Simulation summary

Within DFT (r2SCAN), the 119Sn Mössbauer spectrum of LaMgAu4Sn2 (space group R-3m) is found to have a Sn isomer shift relative to CaSnO3 or SnO2 of 1.98 mm/s, a quadrupole splitting ΔEQ of Sn of -0.20 mm/s, an electric field gradient (EFG) Vzz at tin nuclei of 2.38 ×10²¹ V/m² and a η of the EFG at Sn of 0.00.
Within DFT (r2SCAN), PdPt6Sn (space group No. 123) is found to have an E_f of -0.2 eV per atom.
Within r2SCAN+U, Ca3YTi4O12 (space group No. 6) is found to have a calculated energy gap for the semiconducting spin direction of 3.65 eV.
Within r2SCAN+rVV10 shifted to the HSE06 gap, Cs2NaEuCl6 (space group Fm-3m) is found to have a direct absorption coefficient at 589 nm of 0.00 per μm and a limiting efficiency of a 0.5-micrometre-thick solar cell based on the direct absorption spectrum of 9.7 %.
Within DFT (r2SCAN), V5Mn6Al (space group No. 71) is found to have an Al magnetic moment of -0.10 Bohr magnetons.
Within r2SCAN+rVV10 shifted to the HSE06 gap, PbY2Br2 (space group No. 166) is found to have a calculated blueshift of the absorption onset from the bandgap of 0.67 eV, a direct absorption onset at α = 10 μm⁻¹ of 1.00 eV and a limiting efficiency of a 0.5-micrometre-thick solar cell based on the direct absorption spectrum of 3.5 %.
Within r2SCAN+U shifted to the HSE06 gap, RbK2UF6 (space group No. 146) is found to have a n⊥c (λ = 589 nm) of 1.48 and a refractive index for 589 nm light polarised parallel to the c-axis of 1.47.
Within DFT (r2SCAN), Co3Ni4Rh2 (space group No. 12) is found to have a number of electrons in occupied 3d states per Co atom of 7.7, a centre of gravity of the occupied Co 3d states with respect to the Fermi energy of -2.93 eV, a number of electrons in occupied 3d states per Ni atom of 8.8, a centre of gravity of the occupied Ni 3d states with respect to the Fermi energy of -2.32 eV, a number of electrons in occupied 4d states per Rh atom of 8.4 and a centre of gravity of the occupied Rh 4d states with respect to the Fermi energy of -3.31 eV.
Within DFT (r2SCAN), YHf3Zr2N6 (space group No. 12) is found to have a plasma frequency of 5.11 eV, a root-mean-square Fermi velocity of 6.68 ×10⁵ m/s, a ρλ of 13.7 ×10⁻¹⁶ Ω m², a smallest intraband plasma frequency of 3.88 eV, a largest intraband plasma frequency of 5.95 eV and a resistivity × MFP along the best axis of 10.8 ×10⁻¹⁶ Ω m².
Within r2SCAN+U, KMnPaO5 (space group No. 15) is found to have an E_f of -2.7 eV per atom.
AlVO3 (space group P-1) was studied in r2SCAN+U, where its number of electrons in occupied 3p states per Al atom equals 0.6, its normalized first moment of the occupied Al 3p projected density of states about the VBM equals -5.63 eV, its number of electrons in occupied 3d states per V atom equals 3.1, its normalized first moment of the occupied V 3d projected density of states about the VBM equals -2.25 eV, its number of electrons in occupied 2p states per O atom equals 5.1 and its normalized first moment of the occupied O 2p projected density of states about the VBM equals -4.39 eV.
KInP2S7 (space group No. 5) was studied in DFT (r2SCAN), where its conduction-band effective mass equals 2.20 m0.
Within r2SCAN+rVV10, Ba2Au5Bi3 (space group No. 72) is found to have a Ba 5d PDOS at EF (states/eV/Ba atom) of 0.31, an Au 5d PDOS at EF (states/eV/Au atom) of 0.076, a Bi 6s PDOS at EF (states/eV/Bi atom) of 0.031 and a Bi 6p PDOS at EF (states/eV/Bi atom) of 0.42.
Na2SrAg2As2 (space group R-3m) was studied in DFT (r2SCAN), where its Sr 4d PDOS at EF (states/eV/Sr atom) equals 0.001, its Ag 4d PDOS at EF (states/eV/Ag atom) equals 0.003, its As 4s PDOS at EF (states/eV/As atom) equals 0.00 and its As 4p PDOS at EF (states/eV/As atom) equals 0.014.
CaMo2Ge2C (space group P4/mmm) was studied in DFT (r2SCAN), where its interband ε2 at 0.5 eV equals 12, its interband ε2 at 0.75 eV equals 18, its interband ε2 at 1 eV equals 31, its interband ε2 at 1.25 eV equals 27, its interband ε2 at 1.5 eV equals 26 and its interband ε2 at 2 eV equals 22.
n-decane (C10H22) was studied in r2SCAN+rVV10, where its bulk modulus K equals 10 GPa.
ZnMn2(PO4)2·H2O (space group No. 14) was studied in r2SCAN+U, where its calculated Eg^dir equals 3.68 eV.
La2Pd5Ga (space group No. 107) was studied in DFT (r2SCAN), where its spectral position of the reflectivity minimum equals 400 nm and its reflectance at the dip equals 40 %.
Within DFT (r2SCAN), wülfingite (Zn(OH)2) is found to have a modulus of elasticity in shear of 17.0 GPa, a Young's modulus E of 45.3 GPa, a Poisson's ratio of 0.33, a mass density of 3.18 g/cc, an inverse volume compressibility of 43.4 GPa and a universal elastic anisotropy (AU) of 0.70. Experiment gives it a density of 3.053 g/cm³ (orthorhombic, 298 K).
Within DFT (r2SCAN), NbCo4Ni (space group F-43m) is found to have a Nb 4d PDOS at EF (states/eV/Nb atom) of 0.81, a Co 3d PDOS at EF (states/eV/Co atom) of 1.16 and a Ni 3d PDOS at EF (states/eV/Ni atom) of 1.05.
Within DFT (r2SCAN), Ca2Zn4Ga3Ge (space group No. 115) is found to have a DOS at the Fermi level of 0.32 per eV per atom.
Within DFT (r2SCAN), BaMg2Pt2 (space group No. 139) is found to have a CIE 1976 lightness of 74, a CIE a* of -1, a b* (CIELAB color) of 1 and a C*ab of 1.
MgTi5Pt6 (space group No. 71) was studied in DFT (r2SCAN), where its electric field gradient (EFG) Vzz at magnesium nuclei equals -0.23 ×10²¹ V/m², its η of the EFG at Mg equals 0.54, its Mg NQCC (absolute value) equals 1.11 MHz and its frequency of the uppermost Mg NQR line equals 0.316 MHz.
stillwellite PrSiBO5 was studied in r2SCAN shifted to the HSE06 gap (remark: 4f levels left out), where its direct absorption onset at α = 1 μm⁻¹ equals 7.46 eV, its calculated blueshift of the absorption onset from the bandgap equals 0.27 eV, its direct absorption onset at α = 10 μm⁻¹ equals 7.85 eV, its direct absorption coefficient at 589 nm equals 0.00 per μm and its limiting efficiency of a 0.5-micrometre-thick solar cell based on the direct absorption spectrum equals 0.0 %.